Calculated properties

crystal	symmetry	theory	result	measured
LiSc2SbO6	P21/c	r2SCAN	average volume per atom 11 Å3/atom	-
TiO2(B)	C2/m	r2SCAN+U	formation energy per atom -3.3 eV per atom	TiO2 (rutile, P42/mnm): formation enthalpy -945 kJ/mol (298 K)
Th3SbN3F3	R3m	r2SCAN+rVV10	calculated band gap 0.7 eV	-
LiCr2F6	C2	r2SCAN	calculated band gap 0.6 eV	-